Calculated properties

At the DFT-r2SCAN level, cesium barium copper carbide (CsBaCuC4) (R3m, no. 160) shows a heat of formation of 0.27 eV/atom.
According to DFT-HSE06, Li2PbGeS4 (I-42m, no. 121) has a cell volume per atom of 20.8 Å³/atom.